Computed values

DFT-PBEsol predicts that a random distribution of Rh on the Cu sublattice of Cu [Fm-3m, no. 225] (defect-to-lattice-site ratio 2.9:100) has a typical nearest-neighbor distance d(Rh–Rh) of 3.95 Å, a typical shortest Rh–Cu distance for each Rh atom of 2.54 Å and a typical nearest-neighbor distance d(Cu–Cu) of 2.51 Å.
DFT-PBEsol gives a random distribution of Rh on the Ti sublattice of titanium silicide (TiSi<sub>2</sub>) [Fddd, no. 70] (Ti-site fraction 36%, overall site fraction 11.9/100) a typical nearest-neighbor distance d(Rh–Rh) of 3.38 Å, a typical shortest Rh–Ti distance for each Rh atom of 3.08 Å, a typical shortest Rh–Si distance for each Rh atom of 2.46 Å, a typical nearest-neighbor distance d(Ti–Ti) of 3.15 Å, a typical shortest Ti–Si distance for each Ti atom of 2.53 Å and a typical nearest-neighbor distance d(Si–Si) of 2.49 Å.